InGaZnO4 in a low-density amorphous state at 5.53 g/cm³, In atom (bonded to 5 O; to 6 O without the defect; 2.42 Å from the defect) at an O vacancy holding one H (charge +1; as H on metal; the missing O was bonded to 3 In and 1 Ga; nearest metals Ga at 1.9 Å, In at 2.3 Å, In at 2.4 Å, In at 2.5 Å and In at 3.0 Å) by LAK on r2SCAN geometries (remark: such values missed their lab check, which had only other elements; a learned potential made the glass) => ¹¹⁵In NQCC (C_Q) 222 MHz